| Compound | Space group | Case | Theory | Theoretical band gap [eV] |
|---|---|---|---|---|
| Ge₃Si₂C | P3m1, trigonal | +3% [0001] uniaxial strain, lateral dimensions fixed | HSE06 | 0.0 |